W2NbGe2 in P4/mbm | revTPSS (remark: doubtful: it includes the strain energy of another functional's geometry) | formation enthalpy: 0.05 eV per atom
Sr3Mg2Ag2P4 in P-3m1 | PET-MAD-S 1.6 (machine-learned potential) (remark: without LO-TO splitting) | top zone-centre optical mode: 337 1/cm
MnCu2Ga in P4/mmm | DFT-PBEsol | magnetic moment: 0.00 μ_B/atom
Pb3Cd2S5 in R3m | EV93 | harmonic mean of the directional hole effective masses: 1.136 mₑ
PuPd2Si2 in I4/mmm, ε_biax = +1.6% in the (110) plane | DFT-PBEsol | near-Fermi-level density of states (DOS, window half-width ≈ 0.4 eV): 1.627 states/eV per atom | ΔE vs. the undeformed cell: 4.296 meV per atom | ⟨σ_∥⟩ (tension positive): 2.671 GPa
HfIr5Al4 in P4/mmm, +2.25% uniaxial strain along [001], other dimensions held | DFT-r2SCAN | near-Fermi-level density of states (DOS, window half-width ≈ 0.2 eV): 0.179 states/eV per atom | ΔE vs. the undeformed cell: 8.584 meV per atom | uniaxial stress (+ tensile, − compressive): 8.431 GPa
Cd2Hg2ZnSe3S2 in Cm | TPSSh | calculated energy band gap: 0.81 eV
NaCuBi2O2Se2 in P-4m2 | DFT-HSE06 | calculated direct gap E_g,dir: 1.560 eV
SnPbAs2 in R3m, under +2.4% shear between [11-20] and [1-100] | TPSS | calculated energy band gap: 0.00 eV
Cu2GaMnSe4 in Aem2 | SOGGA11 (remark: not the ground state) | calculated energy band gap: 0.00 eV
La3In4Ge2 in C2/m, +3% biaxial strain in the (001) plane | PET-OMAD-S (machine-learned potential) | cell volume per atom: 28.4 Å³ per atom
Ge3Cl2Br4 in P-3m1, +1.2% biaxial strain in the (0001) plane | GLLB-SC (remark: doubtful) | harmonic mean of the directional hole effective masses: 1.305 mₑ